Simulation summary

We ran optB88-vdW//r2SCAN+rVV10 on the reaction O-H* + Hf(OtBu)4 → O-Hf(OtBu)3* + tBuOH (Hf(OtBu)4 = tetrakis(tert-butoxo)hafnium) on hydroxylated ZrO2(-111) in the monoclinic phase, with 4.5 bridging OH/nm² (1.33 nm² periodic slab model) (remark: r2SCAN+rVV10 missed its lab check on barriers; includes a rearrangement of the surface) and found that its surface reaction barrier starting from the adsorbed state is 0.42 eV.

When Cu-substituted tetragonal MoSi2(110) (one Mo site, 2.3 Å below the Mo/Si-terminated surface) is calculated with BEEF-vdW on rescaled rev-vdW-DF2 geometries (remark: the same calculation in rev-vdW-DF2 missed its lab check on pure metals), the Cu_Mo defect formation energy with chemical potentials from solid Cu and solid Mo is 3.07 eV and the segregation energy relative to the equivalent site 4.6 Å below the surface (negative if this site is favored) is -0.16 eV.

When a Vac_Ga center in monoclinic Ga2O3 (4-fold O-coordinated Ga site, mean distance 1.84 Å, total magnetic moment 1 μB for q = 0 and 2 μB for q = -1, metastable configuration for q = 0) is calculated with HISS (remark: one charge is never the lowest (negative U); may be a broken-symmetry spin state; this method missed its lab check), the ε(0/-) − Ev is 1.69 eV and the Ec − ε(0/-) is 3.70 eV.

When the reaction PH2C(CH3)3(g) → PHC(CH3)3* + H* (dissociative adsorption) at the two atoms of one dimer (bare As and bare As) on clean GaAs(001)-c(4×4)β (the dimer is the middle one of its block, 1.28 nm² cell) is calculated with r2SCAN+rVV10 (remark: other bonds change too), the r(P-As), bond formed, in the product geometry is 2.39 Å and the r(H-As), bond formed, in the product geometry is 1.51 Å.

When the gas-phase ion-pair formation e⁻ + SiH(NsBu2) → SiH⁻ + NsBu2⁺ (rearranged) + e⁻ is calculated with r2SCAN-D4//ωB97X-D3(BJ) (remark: not checked against measurements), the thermodynamic energy threshold E_thr at 0 K is 6.92 eV.

We ran harmonic transition-state theory on rev-vdW-DF2 on the formation of acac* and Si(CH3)3* from Si(CH3)3(OC(CH3)(CHC(CH3)(O)))* on the (0001) surface of ruthenium (acac: acetylacetonate) (remark: this method missed its lab check on barriers) and found that its log10 k_fwd (s⁻¹) at 200 °C is 1.9, its log10 k_fwd (s⁻¹) at 300 °C is 3.6, its log10 k_fwd (s⁻¹) at 400 °C is 4.8, its log10(k_rev/s⁻¹) at 300 °C, per site at unit coverages is 2.8 and its log10 of the fraction of gas-phase collisions with the surface that lead to reaction at 300 °C is 0.0.

We ran r2SCAN+rVV10 on a superlattice built from repeated rutile TiO2/GeO2 (110) bilayers (3 and 1 cation planes in turn, stress-free, space group Pmmm) (remark: not checked against measurements) and found that its average bond length dav of Ti is 1.945 Å, its minimum Ti bond distance d_min is 1.930 Å, its effective co-ordination number of titanium is 6, its maximum displacement d_max of Ti from its ideal site is 0.04 Å, its average bond length dav of Ge is 1.917 Å and its minimum Ge bond distance d_min is 1.898 Å.

When a Si dangling bond (backed by two Ge and one O) with added O near the interface of HfO2/SiO2 on Si0.75Ge0.25(001) strained to Si (0.4 Å into Si0.75Ge0.25 from interface 4, the lower-side (001) Si0.75Ge0.25–SiO2 interface) is calculated with r2SCAN (remark: one site in one model; the site was built around H, so may be tight; a lower structure may be missing; the passivant also bonds to other atoms; includes a wider rearrangement of the stack; not checked against measurements), the reaction energy ΔE of passivation by atom exchange with O2 molecules, for a Fermi level in the middle of the Si0.75Ge0.25 band gap (ΔE < 0 if exothermic) is -4.00 eV and the passivation reaction energy (negative if exothermic) from H2O, releasing H2 (Fermi level at mid-gap of Si0.75Ge0.25) is -1.52 eV.

We ran r2SCAN+rVV10 on tricarbonyl(trimethylenemethane)ruthenium adsorbed on a full inhibitor layer of butyltrihydroxysilane (bound by Si(nBu)(OH)3 + H* → SiC4H11O2* + H2O; 2.8 per nm²) on a-SiO2 (4.1 OH/nm²) (1.45 nm² periodic slab model) (remark: not checked against measurements; one patch of a glass that a learned potential made; the slab has a lower form) and found that its ΔE_ads for the molecularly adsorbed state (negative = stable) is -0.68 eV.

We ran HSE06 on r2SCAN geometries on an O atom (bonded to 1 In, 2 Ga and 1 Zn at 1.89 to 2.42 Å) in amorphous InGaZnO4 of low density (5.24 g/cm³) (defect-free, quenched sample 2) (remark: such values missed their lab check; a learned potential made the glass) and found that its ¹⁷O quadrupole coupling constant (C_Q) is -2.77 MHz.

When gaseous (SiMe2O)3⁺ (doublet, cation of: hexamethylcyclotrisiloxane) is calculated with ωB97X-D3(BJ), the shortest C–H bond distance is 1.096 Å, the longest C–H bond length is 1.104 Å, the shortest Si–C bond distance is 1.834 Å, the longest Si–C bond length is 2.183 Å, the shortest Si–O bond distance is 1.591 Å and the longest Si–O bond length is 1.710 Å.

We ran transition-state theory on optB88-vdW//r2SCAN+rVV10 on the reaction SiCl4 → SiCl3* + Cl* (opening one of the surface's Si-Si bonds) on H-passivated Si(100)-2×1 with each dimer atom bonded to one H (surface cell area 1.18 nm², p = 10 Pa) (remark: r2SCAN+rVV10 missed its lab check on sticking probabilities; other bonds change too; with estimated vibrations) and found that its common logarithm of the forward reaction rate coefficient (per second, from the adsorbed state) at 250 °C is -7.2.

We ran r2SCAN+rVV10 on wurtzite-structure Al0.75Sc0.25N with 8.33% of its cation sites occupied by B ((0001) film, biaxial strain ε = +3%, one Al32Sc12B4N48 quasirandom cell, lowest-lying unconstrained +P to −P path found, 48 f.u.) and found that its saddle-point volume per cation site is 22.26 Å³, its c/a ratio at the transition state is 1.428 and its theoretical VBM–CBM gap (at the transition state) is 2.75 eV.

We ran transition-state theory on r2SCAN+rVV10 on one CH4 molecule in a-Si:H supercell of composition H12Si108 (hydrogen atomic fraction 10%) (remark: not checked against measurements; a learned potential made the glass; uncertain by an order of magnitude or more; a real film may be far more permeable; in some cells a lower path may be missing, or what the saddle joins is unconfirmed, or the barrier is only a lower bound for its path, or one of the path's saddles is unconfirmed, so the barrier may be too low) and found that its log10 of the permeability coefficient in mol/(m·s·Pa) at infinite dilution and 25 °C, median over 5 simulation cells is -96.4, its log10 of the permeability coefficient in mol/(m·s·Pa) at infinite dilution and 200 °C, median over 5 simulation cells is -66.5 and its log10 of the permeability coefficient in mol/(m·s·Pa) at infinite dilution and 400 °C, median over 5 simulation cells is -51.2.

We ran r2SCAN+rVV10 on (Ga, Li) co-doped anatase TiO2 (2 Ga_Ti + 2 Li_i in 8 f.u.) (space group P-1, lowest-energy configuration sampled, fully relaxed at zero pressure, a ≤ b in the parent anatase frame) (remark: not checked against measurements) and found that its length of lattice vector a is 3.797 Å, its b lattice parameter is 3.871 Å, its cell length c is 9.372 Å, its Vf.u. is 34.44 Å³ and its largest cell-angle deviation Δθ_max from 90° is 0.2 °.

We ran TASK on r2SCAN geometries on the (111) CTB in ZnTe in #216 (rotational twin, εxx = εyy = +2% (x, y in the twin plane), one twin every 35 Å) (remark: not checked against measurements; a shift away from the gap comes only from the repetition) and found that its theoretical bandgap narrowing is -0.013 eV, its ΔE_VBM (E_VBM minus that of the perfect crystal) is -0.005 eV and its E_CBM − E_CBM(perfect crystal) is 0.007 eV.